Calculated properties

Q: What does r2SCAN ΔSCF on r2SCAN+rVV10 geometries give for a surface O atom (bonded to 3 Al, and to Nb of the adsorbate; level with the adsorbate-free surface's top heavy atom; one of 3 alike) beside intact adsorbed NbCl5 on bare α-Al2O3 (0001) substrate (coverage 0.73 per nm²) (remark: its lab check passed, but had no case like this; at best metastable, as a reacted form is lower)?
A: The core-level O 1s binding energy (from the vacuum level of the adsorbate-free surface, calibrated to one measured line) is 536.26 eV, the core-level O 1s binding-energy shift (relative to the substrate's own line) is 0.93 eV, the initial-state part of the O 1s shift (relative to the substrate's own line) is 1.32 eV and the final-state (screening) part of the O 1s shift (relative to the substrate's own line) is -0.39 eV.

Q: What does HSE06 ΔSCF on r2SCAN+rVV10 geometries give for a surface O atom (bonded to 3 Zr, and to Si of the adsorbate; 0.8 Å below the adsorbate-free surface's top heavy atom) beside intact adsorbed SiH3(NiPr2) on (-111)-oriented monoclinic ZrO2 after surface hydroxylation (4.5 × 10¹⁴ OH/cm² in bridging sites) (coverage 0.75 per nm²) (remark: its lab check passed, but had no case like this; a bond of the surface opens)?
A: The core-level O 1s binding energy (from the vacuum level of the adsorbate-free surface, calibrated to one measured line) is 534.96 eV and the core-level O 1s binding-energy shift (relative to the substrate's own line) is 0.33 eV.

Q: What does HSE06 ΔSCF on r2SCAN+rVV10 geometries give for an O atom (in C3H7O; bonded to C, and to Hf of the surface) of the adsorbed product of the step Ti(OiPr)4 → Ti(OiPr)3* + OiPr* on pristine monoclinic HfO2(-111) (coverage 0.76 per nm²) (remark: its lab check passed, but had no case like this; the product may have lower forms)?
A: The core-level O 1s binding energy (from the vacuum level of the adsorbate-free surface, calibrated to one measured line) is 535.30 eV and the core-level O 1s binding-energy shift (relative to the substrate's own line) is -0.18 eV.

Q: What does HSE06 ΔSCF on r2SCAN+rVV10 geometries give for a surface O atom (bonded to Si, and to N of the adsorbate; 1.6 Å below the adsorbate-free surface's top heavy atom) beside adsorbed atomic N on non-crystalline SiO2 carrying 4.1 Si-CH3 terminations per nm² of surface (coverage 0.69 per nm²) (remark: its lab check passed, but had no case like this; one small patch, and a learned potential made the glass; at best metastable, as a reacted form is lower; a bond of the surface opens)?
A: The core-level O 1s binding energy (from the vacuum level of the adsorbate-free surface, calibrated to one measured line) is 538.01 eV and the core-level O 1s binding-energy shift (relative to the substrate's own line) is 0.73 eV.